Calculated properties

Q: What does r2SCAN+rVV10 on rescaled r2SCAN geometries give for C migration by the interstitial mechanism in Ti2AlN in P63/mmc (at rest C takes a site of N and pushes that atom out) (remark: not checked against measurements; the lowest interstitial has a host atom off its site, which may take a high barrier to reach; in the undisturbed crystal it would dissolve less, bind to vacancies more strongly and perhaps move faster; reaching this path from the most stable site may cost more)?
A: The migration energy Em within the (001) plane excluding ZPE is 1.84 eV and the diffusion barrier in the (001) plane with r2SCAN zero-point correction is 1.78 eV.

Task: estimate the PBEsol on rescaled r2SCAN geometries result for F migration by the interstitial mechanism in TaB2 in P6/mmm (remark: not checked against measurements; the real crystal is probably full of vacancies, unlike this ideal one).
Answer: migration energy Em within the (001) plane excluding ZPE 0.41 eV and diffusion barrier in the (001) plane with r2SCAN zero-point correction 0.40 eV

Q: What does r2SCAN on rescaled RPBE geometries give for migration of the C interstitial in cobalt metal in No. 194 (ferromagnetic) (remark: the same calculation in RPBE missed its lab check on diffusivities; this functional tends to overestimate metals' moments)?
A: The migration energy Em within the (001) plane excluding ZPE is 1.23 eV and the ΔEm for in-plane diffusion in (001), incl. RPBE ZPE is 1.19 eV.

Q: What does r²SCAN give for migration of the Cl interstitial in tantalum disilicide in No. 180 (remark: not checked against measurements)?
A: The migration energy Em within the (001) plane excluding ZPE is 0.77 eV and the migration energy Em within the (001) plane including zero-point energy is 0.76 eV.